Calculated properties

compound & symmetry & method & theoretical band gap [eV] \\
\hline
HgMgSeTe & Pmm2 & hybrid DFT (HSE06) & 1.10 \\